Relaxed structures from a DFT study of a Si vacancy near the interface of HfO2/SiO2 on Si0.75Ge0.25(001) strained to Si

They can include metastable forms and reference structures, such as a clean host or a free molecule. Learned potentials proposed many of the starting structures, and made any amorphous part.

A periodic cell (Ge22H4Hf33O130Si99, charge +4), relaxed in r2SCAN:
288
Lattice="10.8885 0 0 0 10.8885 0 1.0626 -0.3853 38.1647" pbc="T T T"
O 2.851 2.759 0.175
Si 4.057 3.854 0.189
Si 2.002 7.022 0.247
O 8.332 8.129 0.226
Si 9.49 9.264 0.165
Si 4.089 9.379 0.231
Si 1.593 1.743 0.296
Si 7.529 1.801 0.44
Si 9.174 3.571 0.448
Si 7.223 6.963 0.369
Ge 2.841 0.044 1.519
Si 0.263 8.127 1.49
Si 5.702 2.771 1.604
Ge 5.597 8.177 1.621
Si 8.536 0.055 1.652
Ge 8.319 5.366 1.732
Si 3.072 5.48 1.652
Ge 0.069 2.738 1.779
Si 4.303 1.36 2.897
Si 9.827 6.775 2.922
Si 1.534 9.516 2.941
Ge 7.029 9.593 2.95
Ge 1.554 4.186 3.002
Si 6.926 4.08 3.129
Si 4.353 6.799 3.091
Si 9.779 1.303 3.205
Ge 8.419 8.142 4.345
Si 5.601 0.052 4.387
Ge 2.967 2.687 4.397
Si 8.341 2.712 4.449
Si 0.191 5.495 4.445
Si 2.885 8.176 4.351
Si 5.656 5.463 4.507
Si 0.283 10.803 4.481
Si 4.354 9.428 5.67
Si 1.55 1.366 5.816
Si 6.971 1.359 5.764
Si 4.26 4.112 5.784
Si 9.726 4.098 5.779
Si 1.562 6.844 5.751
Si 7.049 6.818 5.799
Si 9.738 9.513 5.767
Ge 8.359 0.002 7.149
Si 0.209 2.739 7.195
Ge 5.572 2.689 7.154
Ge 2.904 5.484 7.173
Si 8.412 5.483 7.19
Ge 0.242 8.215 7.174
Si 5.662 8.191 7.188
Ge 1.711 9.73 8.418
Si 9.722 1.382 8.53
Si 4.319 6.815 8.546
Si 4.248 1.405 8.642
Si 1.535 4.13 8.561
Ge 6.991 4.114 8.562
Si 9.741 6.844 8.594
Si 7.007 9.547 8.565
Si 5.655 0.024 9.927
Si 11.081 0.035 9.879
Si 2.915 2.824 9.933
Ge 2.986 8.244 9.918
Ge 8.354 2.704 9.982
Si 5.633 5.478 9.971
Si 11.09 5.483 9.951
Si 8.363 8.199 9.95
Si 1.539 1.416 11.154
Si 9.694 4.149 11.29
Si 6.99 6.845 11.303
Si 1.548 6.865 11.293
Si 4.374 9.569 11.312
Si 9.714 9.559 11.325
Si 6.971 1.368 11.397
Si 4.313 4.137 11.379
Ge 2.943 0.124 12.551
Ge 11.046 2.678 12.589
Ge 8.325 5.482 12.746
Si 2.973 5.586 12.693
Si 11.086 8.2 12.691
Si 8.326 -0.02 12.782
Si 5.647 2.751 12.793
Ge 5.686 8.203 12.79
Ge 1.543 4.139 13.871
Si 1.638 9.596 13.883
Si 4.275 1.349 14.099
Si 9.738 1.326 14.054
Si 9.743 6.866 14.093
Si 6.971 4.109 14.192
Si 4.219 6.936 14.2
Ge 7.033 9.547 14.364
Si 0.522 0.175 15.333
Si 2.612 2.547 15.263
Si 10.918 5.236 15.3
Si 8.697 2.957 15.384
Si 3.241 8.787 15.404
Si 5.058 10.452 15.449
Si 5.812 5.768 15.505
O 1.52 1.413 15.671
Si 8.256 7.847 15.677
O 9.816 4.099 15.764
O 7.051 6.77 15.833
H 0.814 5.841 16.387
O 3.01 3.354 16.58
O 8.167 2.164 16.679
O 11.185 10.238 16.705
H 5.334 -0.003 16.844
O 2.445 8.648 16.83
O 5.077 5.45 16.895
O 8.892 8.083 17.139
Si 1.256 9.362 17.735
O 6.457 3.571 17.939
O 10.011 5.903 18.119
Si 7.821 2.721 18.196
Si 2.557 3.392 18.164
O 1.035 3.989 18.219
Si 5.305 4.654 18.307
Si 9.767 7.48 18.411
O 11.2 8.235 18.374
O 9.201 3.477 18.617
O 2.654 1.89 18.703
O 3.812 4.218 18.789
Si 10.471 4.497 18.841
O 1.96 10.28 18.831
O 7.364 1.528 19.138
O 5.968 5.56 19.447
Si 2.061 0.77 19.714
O 8.972 7.721 19.799
O 0.558 1.281 20.044
O 6.647 10.066 20.127
Si 7.506 0.539 20.421
O 10.703 4.763 20.386
O 9.116 0.286 20.521
O 2.944 0.577 21.026
Si 6.394 5.189 20.986
Si 10.363 1.036 21.207
O 7.833 4.512 21.206
Si 9.182 7.996 21.407
Hf 5.982 8.813 21.498
O 5.278 4.157 21.58
O 6.397 6.669 21.659
O 10.377 8.949 21.69
O 7.081 1.192 21.818
O 3.243 5.746 21.809
O 10.012 2.424 22.036
Hf 9.698 4.461 22.027
O 4.135 8.218 21.999
O 9.303 6.582 22.24
O 7.855 8.594 22.226
O 2.857 3.127 22.312
Si 3.883 4.359 22.349
O 1.539 7.688 22.291
O 10.993 0.269 22.484
Si 3.004 7.177 22.514
O 5.357 10.291 22.741
Hf 3.156 1.028 22.965
O 11.289 4.812 23.297
Hf 0.683 9.221 23.268
O 2.567 9.948 23.431
Hf 7.571 6.652 23.512
Hf 6.572 0.842 23.715
O 4.901 1.962 23.755
O 1.576 1.802 23.872
O 3.831 4.597 24.002
O 6.464 5.013 23.967
Hf 10.422 1.526 24.119
O 8.854 4.857 24.095
O 8.399 1.982 24.16
O 3.339 7.207 24.189
O 5.865 7.624 24.183
Hf 1.839 3.819 24.327
Hf 4.415 9.194 24.295
O 11.456 7.816 24.803
Hf 10.425 6.022 24.896
O 10.632 10.59 24.886
O 8.732 7.449 24.952
Hf 5.027 5.92 25.134
O 6.206 10.138 25.053
O 3.7 0.329 25.204
Hf 7.491 3.601 25.169
O 10.99 3.068 25.406
O 1.373 5.468 25.623
O 6.576 1.662 25.713
Hf 4.535 2.197 25.889
O 2.705 2.999 26.049
O 5.577 4.007 26.078
Hf 2.143 7.307 26.16
O 3.703 8.762 26.188
O 6.693 6.258 26.47
O 3.75 6.016 26.662
O 8.595 9.754 26.679
O 9.78 5.973 26.767
Hf 6.81 -0.269 26.919
Hf 8.288 7.574 26.945
Hf 10.511 10.41 26.936
O 1.443 0.767 27.01
O 1.264 9.105 27.02
O 7.983 3.739 27.064
Hf 3.005 10.465 27.056
O 9.913 1.443 27.179
Hf 0.922 2.705 27.299
O 4.675 0.873 27.511
O 6.497 8.785 27.716
Hf 6.494 4.9 28.04
O 1.917 6.878 28.223
O 9.96 7.919 28.183
O 7.254 1.106 28.353
O 10.376 3.891 28.366
Hf 8.86 2.474 28.524
O 2.229 3.766 28.477
O 4.89 3.636 28.595
Hf 3.358 5.455 28.633
O 8.009 6.148 28.707
Hf 9.941 5.834 28.897
O 5.205 6.362 29.003
O 2.754 9.69 29.012
O 10.606 10.314 29.027
Hf 0.821 8.494 29.12
Hf 5.583 1.856 29.343
O 0.909 1.844 29.519
Hf 5.765 8.296 29.54
O 7.278 3.443 29.56
O 5.386 10.436 29.801
O 3.723 1.475 30.071
Hf 2.349 2.94 30.346
O 11.047 6.922 30.285
O 9.25 1.85 30.436
O 2.891 5.097 30.537
O 7.38 8.181 30.533
Hf 10.883 0.467 30.73
Hf 3.588 10.325 30.658
O 9.518 4.63 30.912
O 0.922 9.341 31.038
O 4.396 8.433 31.056
O 5.853 2.454 31.401
Hf 7.916 3.206 31.531
O 1.94 0.831 31.772
O 1.053 3.667 31.814
Si 10.571 4.477 32.112
Si 7.699 8.392 32.097
O 3.501 3.362 32.229
O 7.07 4.892 32.243
Hf 11.147 7.838 32.255
O 9.877 0.064 32.443
O 2.379 7.192 32.431
O 9.158 7.838 32.402
O 7.439 9.94 32.478
Hf 2.503 5.163 32.581
Si 4.825 2.572 32.657
O 7.812 1.702 32.84
O 11.219 5.79 32.787
O 6.49 7.569 32.918
O 3.219 9.815 32.875
Si 8.404 0.225 33.068
Si 2.746 0.449 33.143
O 4.25 1.114 33.104
O 4.714 5.916 33.106
Hf 4.052 7.93 33.086
O 9.77 3.558 33.237
Si 6.362 5.917 33.227
O 5.436 3.298 34.003
O 11.225 8.676 34.091
O 1.924 0.757 34.478
O 2.408 5.147 34.578
O 8.27 0.026 34.711
O 7.179 5.819 34.661
Si 9.98 3.41 34.868
O 3.427 7.574 35
O 11.503 2.871 35.264
O 8.815 2.477 35.483
Si 5.114 2.768 35.501
O 9.635 4.877 35.461
O 9.271 7.44 35.451
Si 10.779 8.096 35.496
Si 1.952 1.948 35.562
O 3.491 2.516 35.556
Si 8.49 6.03 35.58
Si 2.441 6.41 35.56
Si 7.812 1.211 35.684
O 6.202 1.555 35.71
O 11.843 6.966 35.964
O 5.442 3.769 36.786
O 10.805 9.196 36.769
O 1.841 1.262 37.06
O 2.859 5.806 37.06
O 7.87 5.962 37.115
O 8.116 0.723 37.221
H 5.802 9.554 37.19
H 10.811 3.672 37.349
O 4.04 7.875 38.013

A periodic cell (Ge22H4Hf33O130Si99, charge +3, net moment 1 μB), relaxed in r2SCAN:
288
Lattice="10.8885 0 0 0 10.8885 0 1.0626 -0.3853 38.1647" pbc="T T T"
O 2.852 2.714 0.152
Si 4.051 3.817 0.208
O 8.33 8.099 0.205
Si 9.489 9.236 0.179
Si 1.588 1.71 0.307
Si 1.986 6.97 0.28
Si 4.069 9.337 0.254
Si 7.219 6.939 0.377
Si 7.516 1.766 0.464
Si 9.163 3.539 0.472
Ge 2.827 0.009 1.538
Si 0.253 8.094 1.502
Si 5.686 2.737 1.623
Ge 5.591 8.146 1.629
Si 8.534 0.025 1.658
Ge 8.309 5.341 1.739
Si 3.051 5.416 1.681
Ge 0.067 2.705 1.789
Si 4.288 1.326 2.927
Si 9.82 6.741 2.934
Ge 7.031 9.56 2.944
Si 1.515 9.486 2.96
Ge 1.57 4.091 3.069
Si 6.919 4.054 3.136
Si 4.341 6.76 3.088
Si 9.781 1.264 3.212
Ge 8.398 8.103 4.343
Si 5.62 0.025 4.381
Si 8.347 2.689 4.447
Si 0.197 5.459 4.448
Si 2.888 8.149 4.352
Ge 2.933 2.555 4.512
Si 5.636 5.428 4.512
Si 0.267 10.779 4.505
Si 4.38 9.405 5.642
Si 6.974 1.349 5.765
Si 4.246 4.071 5.791
Si 9.742 4.061 5.786
Si 1.55 6.828 5.752
Si 7.038 6.786 5.8
Si 9.707 9.475 5.753
Si 1.586 1.115 6.032
Ge 8.36 -0.008 7.146
Si 0.218 2.695 7.198
Ge 5.613 2.71 7.166
Ge 2.901 5.47 7.171
Si 8.432 5.476 7.184
Ge 0.217 8.203 7.169
Si 5.669 8.182 7.179
Ge 1.642 9.882 8.225
Si 9.689 1.403 8.54
Si 4.294 6.842 8.529
Si 1.533 4.113 8.558
Ge 6.993 4.153 8.553
Si 9.74 6.841 8.588
Si 7.003 9.549 8.563
Si 4.311 1.439 8.65
Ge 2.941 8.354 9.805
Si 11.06 0.046 9.853
Si 5.687 0.051 9.937
Si 2.945 2.836 9.931
Si 11.099 5.491 9.943
Si 8.364 8.205 9.944
Ge 8.341 2.736 9.985
Si 5.618 5.51 9.961
Si 1.537 1.428 11.119
Si 1.558 6.927 11.235
Si 9.697 4.17 11.283
Si 6.981 6.864 11.293
Si 4.356 9.595 11.267
Si 9.71 9.581 11.31
Si 6.981 1.387 11.404
Si 4.305 4.169 11.375
Ge 2.938 0.145 12.528
Ge 11.054 2.692 12.569
Ge 8.322 5.502 12.735
Si 2.966 5.638 12.661
Si 11.085 8.223 12.668
Si 8.337 0.002 12.779
Si 5.647 2.777 12.782
Ge 5.664 8.226 12.762
Ge 1.547 4.167 13.842
Si 1.636 9.62 13.869
Si 9.748 1.347 14.047
Si 4.269 1.375 14.076
Si 9.741 6.891 14.075
Si 6.97 4.129 14.187
Si 4.214 6.96 14.19
Ge 7.022 9.569 14.34
Si 2.614 2.578 15.238
Si 0.531 0.206 15.318
Si 10.915 5.255 15.268
Si 8.702 2.979 15.365
Si 3.24 8.813 15.384
Si 5.048 10.479 15.424
Si 5.813 5.791 15.485
O 1.525 1.446 15.668
Si 8.251 7.871 15.656
O 9.818 4.121 15.76
O 7.049 6.793 15.831
H 0.807 5.857 16.362
O 3.019 3.372 16.568
O 8.18 2.185 16.673
O 11.193 10.275 16.701
H 5.323 0.026 16.82
O 2.448 8.67 16.82
O 5.088 5.47 16.888
O 8.888 8.1 17.128
Si 1.261 9.386 17.715
O 6.465 3.585 17.945
Si 2.566 3.409 18.144
O 10.02 5.926 18.126
Si 7.833 2.738 18.182
O 1.044 4.007 18.22
Si 5.31 4.67 18.291
Si 9.768 7.507 18.393
O 11.198 8.268 18.367
O 9.207 3.496 18.621
O 2.658 1.91 18.7
O 3.82 4.23 18.782
Si 10.48 4.516 18.83
O 1.965 10.293 18.829
O 7.382 1.548 19.138
O 5.968 5.571 19.445
Si 2.066 0.785 19.701
O 8.978 7.742 19.793
O 0.563 1.295 20.043
O 6.652 10.083 20.126
Si 7.513 0.557 20.416
O 10.709 4.771 20.382
O 9.12 0.293 20.532
O 2.946 0.592 21.021
Si 6.393 5.196 20.979
Si 10.371 1.046 21.205
O 7.833 4.524 21.213
Si 9.184 8.004 21.4
Hf 5.988 8.82 21.485
O 5.28 4.164 21.581
O 6.394 6.675 21.659
O 10.374 8.957 21.704
O 7.081 1.206 21.815
O 3.247 5.755 21.809
O 10.018 2.431 22.041
Hf 9.704 4.47 22.015
O 4.142 8.227 22.014
O 9.306 6.59 22.236
O 7.854 8.598 22.22
O 2.857 3.137 22.315
Si 3.886 4.367 22.348
O 1.544 7.697 22.292
O 11.006 0.278 22.482
Si 3.008 7.184 22.517
O 5.367 10.294 22.737
Hf 3.157 1.035 22.956
O 11.292 4.818 23.298
Hf 0.687 9.229 23.27
O 2.573 9.957 23.43
Hf 7.573 6.652 23.506
Hf 6.575 0.848 23.71
O 4.902 1.964 23.753
O 1.582 1.808 23.874
O 3.834 4.604 24.002
O 6.467 5.015 23.969
Hf 10.427 1.533 24.115
O 8.857 4.862 24.095
O 8.403 1.984 24.161
O 3.34 7.211 24.192
O 5.87 7.623 24.192
Hf 1.843 3.824 24.327
Hf 4.422 9.197 24.29
O 11.459 7.821 24.805
Hf 10.427 6.027 24.895
O 10.635 10.596 24.885
O 8.731 7.449 24.951
O 6.213 10.14 25.049
Hf 5.032 5.922 25.137
O 3.707 0.329 25.209
Hf 7.496 3.604 25.169
O 10.994 3.069 25.407
O 1.375 5.472 25.623
O 6.579 1.664 25.711
Hf 4.539 2.195 25.89
O 2.71 3.002 26.049
O 5.581 4.007 26.079
Hf 2.148 7.309 26.16
O 3.708 8.764 26.186
O 6.697 6.257 26.475
O 3.752 6.016 26.663
O 8.601 9.753 26.68
O 9.782 5.975 26.767
Hf 6.815 -0.269 26.917
Hf 8.291 7.572 26.946
Hf 10.517 10.411 26.937
O 1.45 0.766 27.009
O 1.269 9.105 27.023
O 7.987 3.738 27.065
Hf 3.012 10.463 27.06
O 9.919 1.443 27.181
Hf 0.927 2.705 27.301
O 4.683 0.87 27.512
O 6.499 8.788 27.717
Hf 6.498 4.897 28.043
O 1.924 6.88 28.224
O 9.963 7.917 28.187
O 7.26 1.106 28.351
O 10.38 3.891 28.365
Hf 8.866 2.474 28.528
O 2.233 3.766 28.476
O 4.895 3.633 28.597
Hf 3.362 5.454 28.637
O 8.012 6.145 28.709
Hf 9.944 5.833 28.901
O 5.209 6.361 29.004
O 2.76 9.69 29.018
O 10.612 10.313 29.027
Hf 0.823 8.491 29.125
Hf 5.589 1.854 29.348
O 0.914 1.843 29.517
Hf 5.766 8.296 29.543
O 7.283 3.44 29.562
O 5.394 10.438 29.807
O 3.726 1.473 30.067
Hf 2.353 2.938 30.347
O 11.054 6.916 30.283
O 9.257 1.848 30.434
O 2.896 5.091 30.537
O 7.38 8.174 30.533
Hf 10.888 0.464 30.733
Hf 3.595 10.324 30.665
O 9.524 4.627 30.91
O 0.918 9.335 31.041
O 4.4 8.432 31.058
O 5.853 2.455 31.402
Hf 7.92 3.203 31.537
O 1.943 0.824 31.768
O 1.056 3.66 31.814
Si 10.574 4.47 32.115
Si 7.702 8.383 32.098
O 3.503 3.355 32.228
O 7.07 4.889 32.239
Hf 11.15 7.833 32.267
O 9.879 0.061 32.44
O 2.382 7.185 32.431
O 9.161 7.827 32.393
O 7.446 9.931 32.476
Hf 2.507 5.155 32.59
Si 4.827 2.567 32.663
O 7.81 1.69 32.828
O 11.223 5.782 32.787
O 6.493 7.562 32.92
O 3.216 9.806 32.874
Si 8.405 0.218 33.071
Si 2.746 0.442 33.145
O 4.252 1.101 33.088
O 4.717 5.91 33.102
Hf 4.051 7.922 33.1
O 9.769 3.548 33.233
Si 6.365 5.91 33.231
O 5.433 3.288 34.01
O 11.219 8.668 34.095
O 1.921 0.746 34.475
O 2.419 5.138 34.578
O 8.269 0.019 34.709
O 7.18 5.807 34.66
Si 9.979 3.396 34.872
O 3.429 7.557 35.002
O 11.502 2.855 35.256
O 9.269 7.427 35.44
O 3.487 2.501 35.542
O 8.808 2.465 35.471
Si 5.111 2.755 35.514
O 9.636 4.867 35.451
Si 10.776 8.083 35.505
Si 1.95 1.931 35.572
Si 8.489 6.017 35.588
Si 2.443 6.393 35.578
Si 7.809 1.199 35.695
O 6.198 1.537 35.699
O 11.84 6.946 35.947
O 5.438 3.746 36.798
O 10.807 9.173 36.776
O 1.84 1.237 37.058
O 2.848 5.781 37.067
O 7.869 5.943 37.113
O 8.113 0.713 37.223
H 5.763 9.509 37.2
H 10.778 3.622 37.357
O 4.032 7.818 38.041

A periodic cell (Ge22H4Hf33O130Si99, charge -1, net moment 1 μB), relaxed in r2SCAN:
288
Lattice="10.8885 0 0 0 10.8885 0 1.0626 -0.3853 38.1647" pbc="T T T"
O 2.85 2.76 0.056
O 8.302 8.13 0.098
Si 4.051 3.863 0.229
Si 9.47 9.262 0.207
Si 1.603 1.745 0.337
Si 1.994 7.034 0.31
Si 4.074 9.363 0.289
Si 7.207 6.972 0.412
Si 7.518 1.797 0.5
Si 9.158 3.568 0.499
Ge 2.833 0.045 1.538
Si 0.232 8.115 1.49
Si 5.693 2.785 1.599
Si 8.522 0.043 1.654
Ge 8.311 5.385 1.747
Si 3.065 5.486 1.665
Ge 5.595 8.165 1.651
Ge 0.078 2.754 1.786
Si 4.313 1.387 2.91
Si 1.5 9.498 2.942
Ge 1.559 4.195 3.042
Si 9.813 6.777 2.981
Ge 7.03 9.598 2.99
Si 4.337 6.793 3.127
Si 9.779 1.292 3.2
Si 6.923 4.09 3.151
Si 5.591 0.038 4.364
Ge 2.933 2.673 4.385
Si 2.902 8.214 4.359
Ge 8.416 8.157 4.384
Si 8.343 2.701 4.46
Si 0.21 5.51 4.476
Si 5.639 5.454 4.542
Si 0.289 10.823 4.475
Si 4.076 9.749 5.724
Si 1.826 1.093 5.833
Si 6.939 1.359 5.773
Si 9.781 4.048 5.802
Si 4.25 4.064 5.807
Si 1.563 6.896 5.783
Si 6.996 6.865 5.834
Si 9.776 9.514 5.802
Ge 8.357 0.005 7.133
Si 5.53 8.322 7.142
Si 0.343 2.597 7.152
Ge 5.494 2.601 7.207
Ge 2.903 5.483 7.157
Si 8.412 5.478 7.196
Ge 0.32 8.296 7.253
Ge 1.874 9.938 8.426
Si 9.763 1.353 8.527
Si 1.554 4.085 8.546
Ge 6.951 4.087 8.515
Si 4.287 6.864 8.535
Si 4.074 1.189 8.589
Si 9.768 6.859 8.568
Si 6.974 9.559 8.552
Si 5.647 0.042 9.932
Si 11.077 -0.021 9.896
Ge 8.355 2.704 9.927
Si 2.946 2.778 9.915
Si 5.617 5.486 9.92
Si 11.091 5.459 9.925
Si 8.354 8.198 9.919
Ge 2.926 8.252 9.919
Si 1.519 1.416 11.148
Si 4.298 4.128 11.344
Si 9.694 4.127 11.263
Si 1.556 6.838 11.294
Si 6.979 6.84 11.264
Si 4.371 9.55 11.296
Si 9.694 9.56 11.332
Si 6.988 1.351 11.378
Ge 2.947 0.115 12.5
Ge 11.037 2.684 12.559
Si 5.654 2.746 12.748
Ge 8.325 5.486 12.674
Si 2.966 5.557 12.683
Si 11.079 8.187 12.668
Si 8.329 -0.015 12.784
Ge 5.683 8.188 12.754
Ge 1.554 4.101 13.885
Si 1.631 9.602 13.87
Si 4.278 1.343 14.066
Si 9.749 1.33 14.066
Si 6.979 4.115 14.147
Si 9.728 6.858 14.071
Si 4.225 6.913 14.185
Ge 7.028 9.537 14.346
Si 2.63 2.514 15.219
Si 10.902 5.226 15.234
Si 0.536 0.189 15.293
Si 8.699 2.984 15.316
Si 3.246 8.776 15.345
Si 5.833 5.762 15.441
Si 5.041 10.428 15.394
Si 8.236 7.842 15.62
O 1.559 1.389 15.746
O 9.807 4.11 15.818
O 7.048 6.759 15.905
H 0.765 5.843 16.35
O 3.062 3.303 16.581
O 8.148 2.22 16.662
O 11.18 10.262 16.712
H 5.272 -0.034 16.807
O 2.464 8.653 16.828
O 5.124 5.389 16.871
O 8.885 8.075 17.128
Si 1.264 9.368 17.671
Si 2.587 3.381 18.117
O 6.457 3.535 18.117
Si 7.852 2.715 18.166
O 1.06 3.971 18.24
O 10.022 5.911 18.185
Si 5.301 4.652 18.281
Si 9.777 7.504 18.358
O 11.207 8.259 18.386
O 9.218 3.464 18.672
O 2.678 1.907 18.757
O 3.811 4.226 18.801
Si 10.496 4.486 18.807
O 1.949 10.262 18.843
O 7.475 1.477 19.116
O 5.927 5.59 19.456
Si 2.055 0.754 19.678
O 8.998 7.744 19.8
O 11.441 1.274 20.052
O 6.662 10.064 20.147
Si 7.529 0.54 20.412
O 10.726 4.721 20.386
O 9.12 0.238 20.631
O 2.914 0.566 21.035
Si 6.376 5.183 20.959
Si 10.387 1.024 21.222
O 7.821 4.529 21.239
Si 9.188 7.984 21.391
Hf 5.993 8.787 21.465
O 5.276 4.148 21.595
O 6.373 6.65 21.678
O 7.059 1.213 21.799
O 3.242 5.749 21.826
O 10.352 8.947 21.772
Hf 9.71 4.455 21.982
O 10.024 2.406 22.07
O 4.143 8.221 22.054
O 9.315 6.571 22.244
O 7.845 8.56 22.221
O 2.841 3.133 22.327
Si 3.88 4.355 22.349
O 1.542 7.688 22.317
O 11.053 0.275 22.5
Si 3.006 7.175 22.534
O 5.391 10.262 22.734
Hf 3.135 1.023 22.939
O 11.283 4.803 23.308
Hf 0.688 9.227 23.293
Hf 7.573 6.622 23.493
O 2.583 9.946 23.453
Hf 6.571 0.84 23.686
O 4.892 1.942 23.739
O 1.586 1.804 23.9
O 3.833 4.588 24.009
O 6.462 4.993 23.981
Hf 10.43 1.531 24.119
O 8.851 4.853 24.116
O 8.402 1.968 24.167
O 3.338 7.194 24.21
O 5.873 7.6 24.21
Hf 1.839 3.818 24.333
Hf 4.435 9.181 24.285
O 11.455 7.818 24.826
Hf 10.422 6.022 24.892
O 8.722 7.44 24.949
O 10.629 10.591 24.896
O 6.217 10.136 25.048
Hf 5.032 5.908 25.146
O 3.712 0.321 25.224
Hf 7.496 3.593 25.172
O 10.992 3.061 25.421
O 1.372 5.469 25.627
O 6.572 1.659 25.701
Hf 4.533 2.182 25.878
O 2.711 2.999 26.06
O 5.58 3.996 26.092
Hf 2.151 7.304 26.172
O 3.71 8.758 26.191
O 6.694 6.257 26.485
O 3.752 6.008 26.668
O 8.597 9.756 26.683
O 9.783 5.982 26.768
Hf 6.813 -0.257 26.913
Hf 8.292 7.571 26.944
O 1.451 0.76 27.008
O 1.276 9.106 27.031
Hf 10.517 10.405 26.951
O 7.99 3.742 27.064
Hf 3.016 10.458 27.067
O 9.919 1.437 27.193
Hf 0.934 2.7 27.318
O 4.687 0.876 27.512
O 6.485 8.806 27.715
Hf 6.504 4.9 28.053
O 1.942 6.891 28.232
O 9.967 7.932 28.18
O 7.261 1.119 28.347
O 10.385 3.899 28.358
Hf 8.872 2.48 28.538
O 2.235 3.776 28.477
O 4.899 3.656 28.616
Hf 3.374 5.456 28.655
O 8.017 6.158 28.707
Hf 9.949 5.839 28.912
O 5.219 6.375 29.006
O 2.766 9.708 29.031
O 10.614 10.319 29.033
Hf 0.827 8.496 29.14
Hf 5.593 1.865 29.365
O 0.918 1.852 29.503
Hf 5.756 8.316 29.548
O 7.295 3.455 29.561
O 5.407 10.475 29.822
O 3.721 1.493 30.049
O 11.065 6.918 30.268
O 9.274 1.866 30.429
Hf 2.35 2.954 30.359
O 2.899 5.095 30.538
O 7.373 8.187 30.523
Hf 10.894 0.474 30.746
Hf 3.604 10.35 30.685
O 9.532 4.653 30.887
O 4.396 8.457 31.046
O 0.907 9.344 31.047
O 5.841 2.492 31.392
Hf 7.922 3.229 31.556
O 1.939 0.838 31.757
O 1.045 3.67 31.807
Si 10.566 4.486 32.11
Si 7.703 8.384 32.094
O 3.492 3.361 32.227
O 7.063 4.915 32.221
Hf 11.157 7.852 32.309
O 9.871 0.079 32.433
O 2.385 7.194 32.415
O 9.164 7.821 32.351
O 7.457 9.932 32.463
Hf 2.505 5.165 32.622
Si 4.824 2.583 32.672
O 7.793 1.684 32.773
O 11.226 5.795 32.776
O 6.491 7.572 32.908
O 3.199 9.818 32.856
O 4.254 1.092 33.023
Si 8.397 0.228 33.08
Si 2.738 0.458 33.149
O 4.715 5.925 33.092
Hf 4.043 7.931 33.127
O 9.738 3.569 33.201
Si 6.365 5.919 33.245
O 5.436 3.299 34
O 11.183 8.707 34.089
O 1.915 0.763 34.464
O 2.431 5.172 34.575
O 8.247 0.046 34.699
O 7.176 5.817 34.653
Si 9.966 3.415 34.871
O 3.404 7.58 34.972
O 11.497 2.868 35.189
O 8.772 2.486 35.395
O 9.628 4.897 35.402
O 9.247 7.449 35.38
O 3.477 2.526 35.459
Si 5.105 2.783 35.536
Si 10.743 8.12 35.526
Si 1.945 1.949 35.588
Si 8.478 6.041 35.618
Si 2.427 6.418 35.61
Si 7.795 1.219 35.72
O 6.183 1.547 35.662
O 11.807 6.95 35.864
O 5.436 3.786 36.773
O 10.807 9.194 36.765
O 1.847 1.27 37.047
O 2.835 5.837 37.068
O 7.867 5.958 37.114
O 8.133 0.757 37.214
H 5.792 9.529 37.236
H 10.708 3.615 37.337
O 4.028 7.871 37.975
